Calculated properties

[scalar-relativistic r2SCAN] isolated system of one neutral gallium atom and one neutral bromine atom, lowest electronic state found: HOMO energy at 0.6 Å = -2.68 eV, HOMO energy at 0.7 Å = -2.66 eV, HOMO energy at 0.8 Å = -2.91 eV, HOMO energy at 0.9 Å = -3.27 eV, HOMO energy at 1 Å = -3.63 eV, HOMO energy at 1.1 Å = -3.93 eV
[ωB97X-D3(BJ)] gaseous MoCp2Cl, name: chlorobis(cyclopentadienyl)molybdenum: ZPE = 4.703 eV
[RPBE ΔSCF on r2SCAN+rVV10 geometries] bare RuAl(110), C atom (in C4H9S; bonded to 3 H and C) of reacted BuSH (split into C4H9S (on Ru) and H (on Ru)), coverage 1.00 per nm² (remark: not checked against measurements; other products may be lower): core-level C 1s binding-energy shift (relative to C bonded to 3 H and C in gaseous BuSH, after adding the adsorbate-free surface's work function) = -1.35 eV
[RPBE//rev-vdW-DF2] the reaction Al(N(CH3)2)(CH3)* → Al(CH3)* + N(CH3)2* on W(110) (remark: this method puts whole depositions too far uphill): reaction energy for separately adsorbed reactants and products = -0.22 eV
[transition-state theory on HSE06-D3(BJ)//r2SCAN+rVV10] a-Si3N4 slab terminated by NH2 (4.3 nm⁻²) and NH (4.3 nm⁻²), bis(ethylcyclopentadienyl)ruthenium adsorbed on a full inhibitor layer of dichlorodimethylsilane (bound by SiMe2Cl2 + H* → SiC2H6Cl* + HCl; 2.6 per nm²), less one molecule per cell,, 1.16 nm² cell (remark: not checked against measurements; one patch of a glass that a learned potential made; the slab has a lower form; with estimated vibrations): Arrhenius Ea for molecular desorption at 250 °C = 0.90 eV, log10 of the molecular desorption rate constant in s⁻¹ at 150 °C = 7.5, log10 of the molecular desorption rate constant in s⁻¹ at 250 °C = 9.6, log10 of the molecular desorption rate constant in s⁻¹ at 350 °C = 11.0
[r2SCAN+rVV10//rev-vdW-DF2] Rh(cyclo[CH2CH2CHCHCH2CHCHCH]) adsorbed on Rh(111) precovered with 4.0 N per nm², 1.01 nm² cell (remark: the same calculation in rev-vdW-DF2 missed its lab check on clean surfaces; the slab's lower magnetic state isn't used): formation energy relative to Rh(s), CH4(g) and H2(g) = 8.21 eV, change in adsorbate binding energy from the clean surface (positive = weakened, negative = strengthened) = 0.00 eV
[rev-vdW-DF2] CH3CH2CHC–NiSi(010) adsorption system (nickel/silicon surface termination, Miller indices in the b < a < c setting) (remark: this method missed its lab check): reaction energy of formation from gaseous CH4 and gaseous H2 = 2.76 eV
[r2SCAN molecular dynamics] pristine Pt(111), one impact of a neutral 6.8 eV Xe atom, incident at 30° from the normal, on a line that passes 1.38 Å from Pt at the top and 1.86 Å from Pt at the top, slab at 0 K, depths below the host's highest atom, negative above it (remark: one trajectory, not a mean): potential energy gain after 1.3 fs = -0.06 eV, potential energy gain after 24 fs = -0.11 eV, potential energy gain after 44.4 fs = -0.09 eV, potential energy gain after 65 fs = 0.31 eV, potential energy gain after 87.6 fs = 2.76 eV, potential energy gain after 93.2 fs = 3.15 eV
[PBE0-D3(BJ)//ωB97X-D3(BJ)] the gas-phase silylation RhCl(PF3)2 + SiH4 → Rh(SiH3)(PF3)2 + HCl (remark: not checked against measurements; the saddle lies below the separated products): Δ‡H at 298 K (singlet PES, referenced to separated reactants) = -6.5 kJ mol⁻¹
[DFT (r2SCAN)] amorphous In-Ga-Zn oxide (In:Ga:Zn = 3:1:2), H atom (of a hydroxyl; nearest O at 0.967 and 2.27 Å; its O has Zn at 1.99 Å (which has 5 O), In at 2.21 Å (6 O), In at 2.45 Å (6 O)) at interstitial H (charge +1; as a hydroxyl; nearest metals Zn at 2.5 Å, Ga at 2.5 Å, In at 2.6 Å, In at 2.8 Å and In at 2.9 Å) (remark: such values missed their lab check, which had only other elements; a learned potential made the glass): ²H quadrupole coupling C_Q (eQV_zz/h) = 0.293 MHz, electric field gradient asymmetry parameter = 0.03
[DFT (r2SCAN)] interstitial C at the coincidence interface of tetragonal MoSi2(110) with Si-terminated 3C-SiC(111), one solute atom per 0.71 nm², matched at 4:9 surface cells, rotated by 0.1°, SiC strained by -2% and -2.3% (remark: this method missed its lab check; an idealized interface, with no sites tried inside the SiC): Rice-Wang embrittlement energy per solute atom, signed negative for embrittlers and positive for cohesion enhancers, solute ending up on the MoSi2 fracture surface = 0.56 eV, change in ideal work of separation per unit area on solute segregation, solute remaining on the MoSi2 surface = 0.13 J/m2
[PBEsol ΔSCF on r2SCAN+rVV10 geometries] hydroxylated monoclinic ZrO2(001), with 7.5 bridging OH per nm² (remark: its lab check passed, but had no case like this): BE(O 1s) relative to E_vac for interior atoms ~5 Å beneath the surface (single-line experimental calibration) = 535.13 eV
[DFT (r2SCAN)] Sc-doped polar orthorhombic HfO2 (Pca2₁) with Sc on 12.5% of cation sites and charge-compensating vacancies on 3.12% of O sites, stress-free, one quasi-random Hf28Sc4O62 cell, single domain, axis 1 the long one and 3 along the polarization as counted from fluorite (remark: not checked against measurements): piezoelectric tensor element e33 = -0.87 C/m², piezoelectric tensor element e31 = -1.13 C/m², piezoelectric tensor element e32 = -1.03 C/m², piezoelectric tensor element e15 = -0.12 C/m², piezoelectric tensor element e24 = 0.57 C/m²
[HSE06-D3(BJ)//r2SCAN+rVV10] α-cristobalite SiO2(101) with 4.9 OCH3 per nm², (dimethylamino)trimethylsilane adsorbed, 1.63 nm² cell (remark: not checked against measurements; a lower, reacted state exists): molecular adsorption energy (negative if bound) = -0.49 eV
[hybrid DFT (HSE06)] wurtzite Al0.67Sc0.33N with Si on 2.08% of the cation sites and C on 2.08% of the anion sites, stress-free, one quasi-random Al31Sc16SiCN47 cell (remark: this method missed its lab check): computed VBM–CBM gap (counting any defect levels) = 3.70 eV
[harmonic transition-state theory on rev-vdW-DF2] the reaction CH3C(N)NCH(CH2)CH2* → CH3C(N)NCH(CH)CH2* + H* on Al/Co-terminated CoAl(110) (remark: this method missed its lab check on barriers): log10(kf/s⁻¹) at 200 °C = 9.3, log10(kf/s⁻¹) at 300 °C = 10.0, log10(kf/s⁻¹) at 400 °C = 10.5, log10(k_rev/s⁻¹) at 300 °C, per site at unit coverages = 7.6
[ωB97M-V/SMD//B3LYP-D4 with no outer waters] aqueous species PdCl2(OH)(H2O)⁻, square planar, singlet: IAO partial charge of Pd = 0.81 e, mean partial charge per chlorine ligand in the intrinsic atomic orbital basis = -0.67 e, intrinsic atomic orbital (IAO) charge of the aqua ligand = 0.14 e, IAO charge on the hydroxide ligand = -0.61 e, IAO charge on the most positive H = 0.437 e
[ωB97M-V//ωB97X-D3(BJ)] gaseous GaBrI, name: bromoiodogallium (remark: not checked against measurements): ionisation energy (vertical) = 8.55 eV, adiabatic ionisation potential (AIP) = 7.61 eV, adiabatic electron affinity EA_ad = 3.19 eV
[DD-PBE0] an interstitial O2 molecule in amorphous In-Ga-Zn oxide (In:Ga:Zn = 4:2:3), at a site beside a void where it rests at charge 0 as a triplet O2 molecule, with O bonded to Zn at 2.35 Å, and O bonded to Zn at 2.41 Å, Fermi level at the conduction band minimum, against O2 gas (remark: a learned potential made the glass; not checked against measurements, and a related check on crystals missed; without dispersion; one site in one model): ΔEf (charge 0) = 1.50 eV, ΔEf (charge -1) = 0.66 eV, ΔEf (charge -2) = 0.54 eV
[DFT (r2SCAN)] α-Al2O3 (R-3c), Br on O's site, net spin 1 μB at charge 0 and 0 μB at charge -1 (remark: one charge is never the lowest (negative U); this method missed its lab check): acceptor level (0/−1) above Ev = 6.61 eV, acceptor level (0/−1) below Ec = 0.54 eV
[hybrid DFT (HSE06)] polar orthorhombic HfO2 (space group 29) with a cation-site Ti fraction of 3.12%, stress-free, one quasi-random Hf31TiO64 cell (remark: not checked against measurements): computed VBM–CBM gap (counting any defect levels) = 4.78 eV
[DFT (r2SCAN)] a-InGaZnO4 (cooling rate 270 K/ps), Ga atom (bonded to 4 O; 3.48 Å from the defect) at an O vacancy holding one H (charge -1; as H on metal; the missing O was bonded to 2 In and 1 Ga; nearest metals Zn at 1.7 Å, In at 2.0 Å, In at 2.5 Å, Zn at 3.0 Å and Ga at 3.5 Å) (remark: such values missed their lab check; a learned potential made the glass; it may ionize in a larger cell; metals trap two of the electrons, and in HSE06 such forms are almost never as stable as charge +1): C_Q(⁷¹Ga) = 19.4 MHz, electric field gradient asymmetry parameter = 0.74
[RPBE] Ni impurity at the Sigma 3 (112) symmetric tilt boundary about [1-10] in bcc Mo, one solute atom per 0.73 nm² (remark: the same calculation in r2SCAN missed its lab check): minimum segregation energy over all sites, relative to a substitutional site in bulk Mo (negative if bound) = -0.39 eV
[LAK on r2SCAN geometries] a-InZnO (In:Zn = 1:3), O atom (bonded to 2 In and 2 Zn; 2.90 Å from the defect) at an O vacancy (charge 0; the missing O was bonded to 1 In and 3 Zn; nearest metals Zn at 1.7 Å, Zn at 1.8 Å, In at 2.0 Å, Zn at 2.4 Å and In at 3.3 Å) (remark: such values missed their lab check; a learned potential made the glass): ¹⁷O quadrupolar coupling constant C_Q = 2.51 MHz